DFT results

Formula & Space group & System & Theory & Result \\
\hline
Ag2SiSe3 & Cmc21 & Ni on Si's site & the study of a defect (r2SCAN+rVV10, against HSE06's band edges) & energy of formation of the defect with the Fermi energy at the gap centre, in the growth limit that favours it 0.85 eV \\
ZrBa4O6 & R-3c, rhombohedral & - & DFT (r2SCAN) & theoretical direct band gap 3.59 eV \\
AlHf4N3 & P63/mmc & - & DFT (r2SCAN) & elongation of the equilibrium crystal habit 1.21; flatness of the equilibrium crystal habit 1; percentage of total facet area from the dominant form in the equilibrium morphology 51 %; mean surface energy of the equilibrium morphology 2.03 J/m2; E_f of a 5 nm nanoparticle -1.320 eV atom⁻¹; sphericity of the Wulff shape 0.94 \\
AuCu7 & Fm-3m, cubic & - & DFT (r2SCAN) & average volume per atom 12.3 Å3/atom \\
Al2SrTe4 & I422, tetragonal & - & derived from HSE06, and from the study of doping limits (r2SCAN, against HSE06's band edges) & doping-limit window width 1.60 eV \\
LaNbP2O12S & Cc, monoclinic & (010) surface & r2SCAN+rVV10 & ionization potential (IP) 7.75 eV \\
Bi2La4O9 & P1, triclinic & point defect Sn_{Bi} & r2SCAN, against HSE06's band edges & defect donor level below the conduction band edge 1.22 eV; acceptor energy level E_A measured from the top of the valence band 2.38 eV; depth of the defect's deepest level from the nearer band edge 1.22 eV \\
Ir2NdB2 & Fddd, orthorhombic & (111) surface & RPA, on RPBE's structures & RPA adsorption energy of CO -1.66 eV \\